DFT results

* substrate-free film with 6 layers of cations cut parallel to (100) from a theta-phase Al2O3 crystal (C2/m), indexed on a 11.8 × 2.9 × 5.6 Å cell, 2×1 cell, with 1 × (O added as a peroxide) on each face per 33 Å² cell: r2SCAN+rVV10 (remark: not checked against measurements) surface stress along the 5.81 Å cell edge (tensile positive) -2.38 N/m, in-plane surface stress normal to the 5.81 Å lattice vector (positive = tensile) 1.52 N/m, magnitude of the surface stress fxy (x along the 5.81 Å cell edge) 0.00 N/m